Simulation summary

[RPBE] Cl at a Co site of the [001] Σ5 (310) symmetric tilt grain boundary in C1 (CaF2-type) CoSi2, one impurity atom per 0.89 nm² (remark: not checked against measurements; the host has moments that may be an artifact; the fracture surfaces are metastable): ΔW_sep per solute atom (Rice-Wang), solute at the most stable site of either fracture surface, negative for embrittlement = -4.77 eV
[RPBE+D4] Si substituting for Sc at the coincidence interface of Al3Sc(111) with two sheets of graphene, 0.87 nm² per solute atom, 3:16 coincidence of surface unit cells, 30° in-plane rotation, strain in graphene of 1.8% and 1.8% (remark: the same calculation in r2SCAN missed its lab check; an idealized interface, with no sites tried inside the graphene): change in Griffith work of interfacial separation per solute atom (Rice-Wang, negative if embrittling), solute on the Al3Sc fracture surface = -0.25 eV
[RPBE] hcp-Ru STGB (10-12)[1-210] with Mg solute, one impurity atom per 0.69 nm² (remark: only its sign in r2SCAN was checked against measurements): ΔW_sep per solute atom (Rice-Wang), solute at the most stable site of either fracture surface, negative for embrittlement = -1.49 eV
[r2SCAN] S_Al substitutional defect at the Al3Sc(111)/Ru(0001) coincidence-lattice interface, one impurity atom per 0.87 nm², near-coincidence match of 3:13 surface cells, in-plane rotation 16.1°, misfit accommodated by straining the ruthenium 2.7% and 2.7% (remark: this method missed its lab check; an idealized interface, with no sites tried inside the Ru; the two sides sheared, so it depends on the coverage; the conductor would break within itself first): change in ideal work of separation per segregant atom, Rice-Wang thermodynamic model, segregant on the Ru fracture surface (negative if embrittling) = -1.41 eV, segregation-induced change in ideal work of fracture per unit area, solute ending up on the Ru fracture surface = -0.26 J/m2
[RPBE] Mn at the coincidence boundary between Cu (111) and hexagonal wurtzite AlN (000-1) terminated by N, area per solute 0.72 nm², supercell with 13:9 surface cells, rotation angle 13.9°, in-plane strains in AlN of -2.2% and -2.2% (remark: the same calculation in r2SCAN missed its lab check; an idealized interface, with no sites tried inside the AlN; the fracture surfaces are metastable; the conductor would break within itself first; includes a transfer of charge that parted faces wouldn't have): change in Griffith work of interfacial separation per solute atom (Rice-Wang, negative if embrittling), solute on the AlN fracture surface = -1.65 eV
[rev-vdW-DF2] interstitial O at the coincidence interface of tetragonal MoSi2(110) with two sheets of graphene, one solute atom per 0.71 nm², matched at 4:13 surface cells, rotated by 13.9°, graphene strained by 2.1% and 1.8% (remark: the same calculation in r2SCAN missed its lab check; an idealized interface, with no sites tried inside the graphene): change in Griffith work of interfacial separation per solute atom (Rice-Wang, negative if embrittling), solute on the MoSi2 fracture surface = -0.30 eV
[PBEsol] substitutional Cl on the Sc sublattice at the L12 Al3Sc Σ11[1-10](113) STGB, one impurity atom per 1.11 nm² (remark: not checked against measurements; a lower, rearranged form isn't counted): ΔW_sep per solute atom (Rice-Wang), solute at the most stable site of either fracture surface, negative for embrittlement = -2.31 eV
[RPBE] Ti-site Al at the (011) twin boundary in the C54 phase of TiSi2, 1 solute atom per 1.13 nm², axes chosen with a < b < c (remark: not checked against measurements; the fracture surfaces are metastable): Rice-Wang strengthening energy per solute atom (positive = strengthening, negative = embrittling), solute left at its as-cleaved site = -1.82 eV
[r2SCAN] Ge at the Σ5 (001) twist grain boundary in bcc Mo, one solute atom per 0.99 nm² (remark: only its sign was checked against measurements): Rice-Wang strengthening energy per solute atom (positive = strengthening, negative = embrittling), solute left at its as-cleaved site = -0.97 eV, change in the Griffith work of interfacial separation due to the solute (solute left at the site where cleavage finds it) = -0.16 J/m2
[r2SCAN] Mg at the Σ5 (210)[001] symmetric tilt grain boundary in fcc Ir, one solute atom per 0.83 nm² (remark: only its sign was checked against measurements; the fracture surfaces are metastable): ΔW_sep per solute atom (Rice-Wang), solute at the most stable site of either fracture surface, negative for embrittlement = -1.18 eV, W_sep(segregated) − W_sep(clean), solute at the lowest-energy site on either fracture surface = -0.23 J/m2
[PBEsol] Co at the Ru(0001)/TiN(111) coincidence interface with Ti-terminated TiN, area per solute 1.01 nm², supercell with 16:13 surface cells, rotation angle 13.9°, in-plane strains in TiN of 0.3% and 0.3% (remark: the same calculation in r2SCAN missed its lab check; an idealized interface, with no sites tried inside the TiN; the conductor would break within itself first): change in Griffith work of interfacial separation per solute atom (Rice-Wang, negative if embrittling), solute on the TiN fracture surface = 0.85 eV
[PBEsol] interfacial Mg in the Al(111)/Ti-TiN(111) coincidence interface (Ti-terminated TiN), area per solute 0.90 nm², supercell with 13:12 surface cells, rotation angle 16.1°, in-plane strains in TiN of -1.7% and -1.7% (remark: the same calculation in r2SCAN missed its lab check; an idealized interface, with no sites tried inside the TiN; the fracture surfaces are metastable; the conductor would break within itself first): change in ideal work of separation per segregant atom, Rice-Wang thermodynamic model, segregant on the Al fracture surface (negative if embrittling) = -0.73 eV